Calculations on H_i defect in an MIM stack, Mo(110)/a-Al2O3/Mo(110) (2.7 Å into the electrode, measured from interface 1, 8.9×10¹³/cm²) with GGA-PBEsol (remark: one site in one model; not checked against measurements) yield a formation energy at the Fermi energy of the electrode, using the H2 molecule as the chemical potential reference of 0.26 eV.
With r²SCAN, we obtain for Sb on Al's site in alpha-Al2O3 (R-3c) (net spin 0 μB at charge +2 and 1 μB at charge +1) (remark: one charge is never the lowest (negative U); this method missed its lab check) a transition level ε(2+/+) measured from the VBM of 3.50 eV and a transition level ε(2+/+) measured down from the CBM of 3.65 eV.